Simulation summary

With r²SCAN+rVV10, we obtain for a Se(10$\bar{1}$0)/cubic SrZrO$_3$(100) junction an ideal work of separation (W$_{sep}$) of 0.620 J/m², a d$_{min}$ (film–substrate) of 1.88 Å and an interfacial dipole shift of 1.80 eV.
Calculations on a CoSi(100)/Cr$_3$Si(100) junction with r²SCAN+rVV10 yield an ideal work of separation (W$_{sep}$) of 4.95 J/m², a d$_{min}$ (film–substrate) of 2.26 Å and a CPD of 0.527 eV.
With HSE06+SOC, we obtain for In0.6875Ga0.3125As/In0.1875Al0.8125As on In0.5Al0.5As(001) a CBO (second layer relative to the first layer) of 0.881 eV, a VBO (first layer relative to the second layer) of 0.407 eV, a calculated energy gap of the first layer of 0.479 eV and a calculated energy gap of the second layer of 1.77 eV.
With r²SCAN+rVV10, we obtain for P4/mcc NbTe4(111) on P6/mmm LaZn5(0001) an ideal work of separation (W$_{sep}$) of 1.51 J/m², a d$_{min}$ (film–substrate) of 2.67 Å and a CPD of 0.711 eV.
Calculations on ScTiAs in P4/nmm with r2SCAN yield a compression modulus of 114 GPa.
Calculations on Fm-3m HfC(100) on Cmce Ga(001) with r²SCAN+rVV10 yield an ideal work of separation (W$_{sep}$) of 1.71 J/m², a d$_{min}$ (film–substrate) of 2.04 Å and a CPD of -0.0239 eV.
With r²SCAN+rVV10 with HSE06 band edges, we obtain for the cubic CdS(110)/SnS(100) interface a VBO (film relative to the substrate) of -1.29 eV and a CBO (film relative to the substrate) of -0.406 eV. Measurements on the interface of SnS with CdS find a valence band offset of 1.34 eV (SnS's edge is the higher, film, electrodeposited SnS on chemical bath CdS, XPS) and a conduction band offset of 0.49 eV (SnS's edge is the higher, film, chemical bath SnS; from valence offset and gaps, XPS).
Calculations on a cubic CsPbBr$_3$(100)/RbDyO$_2$(0001) junction with r²SCAN+rVV10 yield an ideal work of separation (W$_{sep}$) of 0.303 J/m², a d$_{min}$ (film–substrate) of 3.35 Å and an interfacial dipole shift of 1.56 eV.